Calculated properties

Task: estimate the r2SCAN result for BaBiO(AsO4) (P-1).
Answer: C24 6.8 GPa, C25 6.2 GPa, C26 -22.0 GPa, C34 -9.5 GPa, C35 11.9 GPa and C36 16.8 GPa

Task: estimate the r2SCAN result for Mg2MoB6 (P6/mmm).
Answer: C11 539 GPa, C12 73.1 GPa, C13 64.8 GPa, C33 349 GPa and C44 156 GPa

Task: estimate the r2SCAN+rVV10 result for Ba5Bi2P (C2/c).
Answer: C44 15.8 GPa, C55 16.0 GPa, C66 12.0 GPa, C15 2.8 GPa, C25 -4.8 GPa and C35 4.4 GPa

Q: What does r2SCAN+rVV10 give for iron(II) telluride (Cmme)?
A: The C44 is 12.6 GPa, the C55 is 15.5 GPa and the C66 is 22.6 GPa.

Q: What does r2SCAN+rVV10 give for C12H17ClFNO (P21)?
A: The C46 is 0.9 GPa.

Q: What does r2SCAN give for ordered MnGa0.25Al0.75 (Pmmm)?
A: The C11 is 122 GPa, the C12 is 71.6 GPa, the C13 is 69.1 GPa, the C22 is 193 GPa, the C23 is 52.8 GPa and the C33 is 194 GPa.

Q: What does r2SCAN give for CaCu2F6 (C2/m)?
A: The C46 is 9.2 GPa.

Task: estimate the r2SCAN+rVV10 result for C12H15NO (P21).
Answer: C11 18.5 GPa, C12 6.8 GPa, C13 9.4 GPa, C22 20.0 GPa, C23 8.4 GPa and C33 15.6 GPa

Q: What does r2SCAN+rVV10 give for ZrTe2 (P63mc)?
A: The C11 is 71.7 GPa, the C12 is 15.7 GPa, the C13 is 10.1 GPa, the C33 is 34.4 GPa and the C44 is 7.8 GPa.

Task: estimate the r2SCAN result for Ba2Ru2Ge2C (C2/m).
Answer: C46 1.4 GPa

Q: What does r2SCAN give for BaRhSn (P213)?
A: The C11 is 62.4 GPa, the C12 is 43.8 GPa and the C44 is 8.0 GPa.

Q: What does r2SCAN give for La2HfO5 (Cmcm)?
A: The C11 is 185 GPa, the C12 is 110 GPa, the C13 is 68.9 GPa, the C22 is 247 GPa, the C23 is 91.6 GPa and the C33 is 209 GPa.

Task: estimate the r2SCAN+rVV10 result for RbAgAu2S2 (C2/m).
Answer: C46 0.6 GPa

Q: What does r2SCAN+rVV10 give for Ga2SbAs (I-42d)?
A: The C11 is 103 GPa, the C12 is 45.2 GPa, the C13 is 45.6 GPa, the C33 is 101 GPa, the C44 is 51.8 GPa and the C66 is 51.3 GPa.

Q: What does r2SCAN give for ScMnCo (Imma)?
A: The C44 is 47.7 GPa, the C55 is 76.8 GPa and the C66 is 59.6 GPa.

Q: What does r2SCAN+rVV10 give for C14H12N2O8 (P-1)?
A: The C24 is 32.7 GPa, the C25 is 18.0 GPa, the C26 is 34.8 GPa, the C34 is 4.5 GPa, the C35 is 0.2 GPa and the C36 is 14.9 GPa.

Task: estimate the r2SCAN+U result for Mg8Mn3O11 (R-3m).
Answer: C11 319 GPa, C12 87.1 GPa, C13 79.5 GPa, C33 348 GPa, C44 98.6 GPa and C14 -17.3 GPa

Q: What does r2SCAN give for NbNi2Zn (Pmmn)?
A: The C44 is 50.8 GPa, the C55 is 11.7 GPa and the C66 is 78.5 GPa.

Q: What does r2SCAN give for Sc2Mg3Au2Zn (P-4m2)?
A: The C11 is 149 GPa, the C12 is 26.0 GPa, the C13 is 69.1 GPa, the C33 is 98.1 GPa, the C44 is 65.2 GPa and the C66 is 20.1 GPa.

Q: What does r2SCAN give for Nd5As4O12Cl3 (P2/c)?
A: The C11 is 114 GPa, the C12 is 58.9 GPa, the C13 is 47.5 GPa, the C22 is 159 GPa, the C23 is 46.4 GPa and the C33 is 129 GPa.

Task: estimate the r2SCAN+rVV10 result for Ba2SbS3 (Immm).
Answer: C44 26.7 GPa, C55 11.4 GPa and C66 21.3 GPa

Task: estimate the r2SCAN result for Lu3RuO7 (Amm2).
Answer: C44 93.2 GPa, C55 79.2 GPa and C66 112 GPa

Task: estimate the r2SCAN result for KMoSbO5 (P21/c).
Answer: C44 19.7 GPa, C55 19.7 GPa, C66 19.1 GPa, C15 -0.4 GPa, C25 2.0 GPa and C35 -2.2 GPa

Task: estimate the r2SCAN+U result for Ba2Ti13O22 (P21).
Answer: C11 287 GPa, C12 105 GPa, C13 100 GPa, C22 239 GPa, C23 105 GPa and C33 252 GPa

Task: estimate the r2SCAN result for Tl2TiO3 (Pnma).
Answer: C44 10.1 GPa, C55 12.4 GPa and C66 17.9 GPa

Task: estimate the r2SCAN result for NiAs-type iron mononitride (P63/mmc).
Answer: C11 239 GPa, C12 3.9 GPa, C13 -49.2 GPa, C33 493 GPa and C44 65.6 GPa

Q: What does r2SCAN+U give for Ca2TaMoO6 (P21/c)?
A: The C46 is -6.7 GPa.

Q: What does r2SCAN+U give for perovskite neodymium manganite?
A: The C44 is 87.6 GPa, the C55 is 80.0 GPa and the C66 is 92.6 GPa.

Task: estimate the r2SCAN+U result for Zn2Cr2O7 (C2/c).
Answer: C46 2.7 GPa

Q: What does r2SCAN+rVV10 give for CaLa3Sb4 (Pm-3m)?
A: The C11 is 120 GPa, the C12 is 18.6 GPa and the C44 is 10.2 GPa.

Task: estimate the r2SCAN result for Y3PtGa3Sn2 (P-62m).
Answer: C11 90.8 GPa, C12 70.7 GPa, C13 49.9 GPa, C33 154 GPa and C44 52.9 GPa

Q: What does r2SCAN give for Ta3AuC2 (P63/mmc)?
A: The C11 is 414 GPa, the C12 is 134 GPa, the C13 is 200 GPa, the C33 is 380 GPa and the C44 is 109 GPa.